Simulation summary

Task: estimate the r2SCAN+rVV10 result for a neutral W vacancy in W3SeF16 [P1].
Answer: net magnetic moment of the vacancy supercell relative to the pristine supercell 0.00 Bohr magnetons

Q: What does DFT (PBEsol) give for Z-phase CrNbN?
A: The D_calc is 8.07 g/cm³, the E_compound − E_competing phases is -8 meV/atom and the total density of states (TDOS) at E_F is 0.38 per eV per atom.

Task: estimate the r2SCAN's harmonic phonons result for wurtzite BAs [P63mc].
Answer: band-gap ZPR (fixed lattice, r2SCAN phonons) -95 meV and band gap renormalization at room temperature (fixed lattice, r2SCAN phonons) -127 meV

Task: estimate the a learned potential, on a structure that the potential relaxed and DFT didn't result for hexagonal sodium zinc oxide Na₂ZnO₂ [P6₃/mmc, No. 194].
Answer: equilibrium volume V_0 from ML force field relaxation only (no DFT relaxation) 16.87 Å3/atom, energy of formation ΔE_f from a machine-learned interatomic potential at the geometry optimized with that potential rather than DFT -1.487 eV per atom and energy relative to competing phases from a machine-learning potential, on a geometry optimized with the potential but not with DFT 140 meV/atom
Experiment gives Na2ZnO2 (phase not stated) a formation enthalpy of -1.63 eV/atom (298 K).